Crystal, Method, Remark, "ETS − EIS, with the adsorbed reactant as initial state [eV]"
the reaction cyclo[CCH(O)CH2CHCHCH]* → cyclo[CCH(O)CHCHCHCH]* + H* on Ru(10-11), optB88-vdW//rev-vdW-DF2, the same calculation in rev-vdW-DF2 missed its lab check, 0.49